Calculated properties

## a-InGaZnO (In:Ga:Zn = 1:3:2), O atom (neighbours Ga at 1.85 Å (which has 4 O), In at 2.14 Å (4 O), Zn at 2.14 Å (4 O), Zn at 2.16 Å (5 O); 2.4 Å from the defect) at an O vacancy (charge +2; the missing O was bonded to 1 In, 1 Ga and 2 Zn; nearest metals In at 2.4 Å, Zn at 2.5 Å, Zn at 2.8 Å, Ga at 3.0 Å and Ga at 3.3 Å), 1 eV broadening applied, energy calibrant: measured ZnO peak
r2SCAN with a full core hole results
remark: such values missed their lab check; a learned potential made the glass
O K-edge absorption threshold (taken at a cross-section of 0.25 Mb): 532.29 eV
spectral centroid Ec of the oxygen K-edge absorption in the range 528 to 548 eV: 538.34 eV
1st peak energy in O K-XANES (of 4 peaks): 534.1 eV
O K-edge absorption peak energy (2nd of 4 peaks): 536.3 eV
E_peak (O K-edge absorption, peak 3 of 4): 543.4 eV
location of the 4th of 4 maxima in the O K-edge absorption cross-section: 546.8 eV

## a-InGaZnO (In:Ga:Zn = 2:1:2), O atom (bonded to 2 In and 2 Zn; 3.69 Å from the defect) at an O vacancy (charge +2; the missing O was bonded to 1 In and 2 Ga; nearest metals Ga at 2.6 Å, In at 2.7 Å, Ga at 2.8 Å, Zn at 3.3 Å and Ga at 3.3 Å)
DFT (r2SCAN) results
remark: such values missed their lab check; a learned potential made the glass
C_Q(¹⁷O): -2.98 MHz
quadrupole asymmetry parameter η: 0.59

## surface step RuO3(OH)* + H* ⟶ RuO3* + H2O* on RuAl(100) terminated by Al
rev-vdW-DF2 results
remark: this method missed its lab check; a much lower path may exist; probably too high; only an estimate, as no saddle converged
E_act vs. separately adsorbed reactants: 2.24 eV

## elementary step *Al(N(CH3)3) → *Al + *N(CH3)3 over Ir(111)
rev-vdW-DF2 results
dTS(Al-N), breaking bond: 3.26 Å
TS imaginary mode frequency with a frozen slab (absolute value): 78 cm^-1
net QTAIM charge on the adsorbate in the transition state: 1.42 e
zero-point energy correction to the forward activation energy: -0.08 eV

## fluorinated (111) facet of bixbyite Y2O3 carrying 3.1 F per square nanometre, reaction Y* + F* + HCOOH(g) → Y(HCOO)* + HF(g) at a top Y atom (originally bonded to 3 O and 3 F), surface area of 1.94 nm² per cell
ωB97M-V//r2SCAN+rVV10 results
remark: not checked against measurements; a state may be metastable
ligand uptake energy (negative = exothermic): 0.15 eV

## gaseous SiCl2(NCO), name: dichloro(isocyanato)silicon
binary-encounter-Bethe (BEB) theory on Hartree-Fock orbitals with an ωB97M-V threshold results
remark: not checked against measurements
maximum total electron-impact ionization cross section: 12.3 Å²
peak position of the electron-impact ionization cross section: 78 eV

## the reaction Mo(CH2CHCH2)Cp(CO)2* + O* → Mo(CH2CCH2)Cp(CO)2* + OH* on Mo(321)
RPBE//rev-vdW-DF2 results
remark: the barrier may be far too high, as the path may not begin at the reactant's lowest pose; only an estimate, as no saddle converged
E_act vs. separately adsorbed reactants: 1.50 eV

## the aqueous equilibrium [Sn(NH3)3(H2O)2]²⁺ + NH3 ⇌ [Sn(NH3)4]²⁺ + 2 H2O
r2SCAN-D4/SMD//B3LYP-D4 with no outer waters results
remark: the same calculation in ωB97M-V/SMD missed its lab check; the method's mean absolute error on like measurements is 8.8 log units
lg K for complex formation at 25 °C: 3.0

## RuCpEt(CO)2 adsorbed on Si(100)-(2×1), with one OH and one H on each dimer, and every OH on the same side of the row, molecular adsorbate, areal density 0.85 nm⁻²
HSE06-D3//r2SCAN+rVV10 results
remark: not checked against measurements
electronic adsorption energy ΔE_ads, exothermic negative: -0.72 eV

## amorphous In-Zn oxide (In:Zn = 2:1), Zn atom (bonded to 4 O at 1.96 to 2.10 Å), defect-free, quenched sample 2
HSE06 on r2SCAN geometries results
remark: such values missed their lab check; a learned potential made the glass
electric quadrupole interaction constant C_Q(⁶⁷Zn): 29.0 MHz

## the gas-phase dissociative electron attachment e⁻ + InCl2(AsH3) → InCl2⁻ + AsH3
ωB97M-V//ωB97X-D3(BJ) results
remark: not checked against measurements
thermodynamic energy threshold E_thr at 0 K: -2.96 eV

## reaction Ru(dmbd)(CO)3* → Ru(CO)3* + dmbd* on Ru(0001), dmbd: 2,3-dimethylbutadiene
optB88-vdW//rev-vdW-DF2 results
remark: the same calculation in rev-vdW-DF2 missed its lab check; the path may rise further; only an estimate, as no saddle converged
apparent activation barrier, referenced to the gas-phase reactant: -2.32 eV